Calculations on Hf2ON2 in P1, triclinic with HSE06 yield a calculated band gap of 3.16 eV.

Calculations on CH5N5O6PbS in P-1 with r²SCAN+rVV10 yield a calculated band gap of 2.99 eV.

Calculations on Sc3O3Se in R-3, rhombohedral with HSE06 yield a calculated band gap of 0.70 eV.

Calculations on thulium(III) iodide in C2/m, monoclinic with HSE06 (remark: 4f levels left out) yield a calculated band gap of 3.64 eV.

With r²SCAN, we obtain for CsCl-type EuCd a calculated band gap of 0.00 eV.

With HSE06, we obtain for AlSnSe2 in I4/mcm, tetragonal a calculated band gap of 0.00 eV.

Calculations on ordered FrBr0.5Cl0.5 in R-3m, rhombohedral with HSE06 yield a calculated band gap of 5.20 eV.

With HSE06, we obtain for Sr2VMoO6 in Pmmm, orthorhombic a calculated band gap of 0.63 eV.

With HSE06, we obtain for Al2(CN2)3 in R-3c, rhombohedral a calculated band gap of 4.18 eV.

Calculations on CoVS3 in P21/m with HSE06 yield a calculated band gap of 1.19 eV.

With HSE06, we obtain for Li11Co2O8 in Pmm2, orthorhombic a calculated band gap of 2.15 eV.

Calculations on Ni3OF5 in Pmn2_1, orthorhombic with HSE06 yield a calculated band gap of 2.77 eV.

With r²SCAN+U, we obtain for CoPO4 in Pc a calculated band gap of 1.38 eV.

With HSE06, we obtain for Tl4PoSe4 in C2/m, monoclinic a calculated band gap of 0.35 eV.

Calculations on Ni4Cu4Ga in I4/mmm, tetragonal with r²SCAN yield a calculated band gap of 0.00 eV.

With HSE06, we obtain for NiNbO4 in C2/m, monoclinic a calculated band gap of 0.96 eV.